{"compound": "isolated Ti adatom on Ni(111)", "method": "RPBE", "minimum adatom–Ni distance in the ground-state adsorption geometry [Å]": 2.22, "height h at the preferred adsorption site, above the top atom of the clean surface [Å]": 1.63, "q_Bader at the most stable adsorption site [e]": 1.05, "magnitude of the Hirshfeld atomic spin population N↑ − N↓ of the adatom at the minimum-energy site [Bohr magnetons]": 0.40, "hcp-hollow energy minus fcc-hollow energy [eV]": -0.087}
{"compound": "Ru on Cu(100)-supported pseudomorphic bilayer Ni (one adatom)", "method": "PBEsol", "remark": "the added element's arrangement is assumed", "minimum adatom–Ni distance in the ground-state adsorption geometry [Å]": 2.34, "height h at the preferred adsorption site, above the top atom of the clean surface [Å]": 1.48, "q_Bader at the most stable adsorption site [e]": -0.02, "magnitude of the Hirshfeld atomic spin population N↑ − N↓ of the adatom at the minimum-energy site [Bohr magnetons]": 1.95}